| Crystal | Space group | Case | Theory | Remark | Result |
|---|---|---|---|---|---|
| Au2InSb(11-20) surface | P-6m2, #187 | 8.6 Å film | MS-B86bl | - | theoretical band gap 0.0 eV |
| Nb5Sn2W | P-4m2, #115 | - | BEEF-vdW | - | density of states within about 0.4 eV of the Fermi level 0.998 states/eV per atom |
| Co2La6Rh(11-20) surface | P-31m, #162 | 7.0 Å film | r2SCAN | - | work function 2.6 eV |
| potassium hexabromoiridate(IV) | C2/m, #12 | neutral bromine-on-iridium antisite defect, 36-atom cell | LDA | doubtful | net spin moment of the cell 0.000 μB |
| Rh3V2(110) surface | Immm, #71 | 4.3 Å film | HSE06 | - | theoretical band gap 0.0 eV |
| RuTa8 | I4/mmm, #139 | - | PBEsol | - | formation energy -0.1 eV per atom |
| Ag2I6Rh | R-3, #148 | - | r2SCAN+D3(BJ) | - | density 6.242 g/cm³; mean distance to the nearest neighbour 2.746 Å; lattice constant a 7.204 Å; lattice constant c 19.18 Å; mean distance from Ag to its 6 nearest neighbours 2.975 Å |
| Br2O2Pb4S | C2/m, #12 | atomically thin sheet, 1 layer | vdW-DF-cx | - | ionization potential 5.5 eV |
| rhombohedral bismuth selenide | R-3m, #166 | sulfur substituting for selenium (6-fold site), 1 in 21 | PBEsol+D3(BJ) | doubtful: it includes the strain energy of another functional's geometry | substitution energy -0.2 eV |
| BrF2NaSn(010) surface | P2_1/m, #11 | 8.1 Å film | MVS | - | ionization potential 5.8 eV |
| AlMg3Sc4 | P4/mmm, #123 | neutral aluminum-on-magnesium antisite defect (14-fold site), 32-atom cell | vdW-DF2 | - | density of states within about 0.4 eV of the Fermi level 0.942 states/eV per atom |
| Sc3ZrCo8 | R3m | neutral Co vacancy (site 2 of 4), 36-atom cell, from the pure elements | HSE06 | doubtful: it includes the strain energy of another functional's geometry | formation energy 1.0 eV |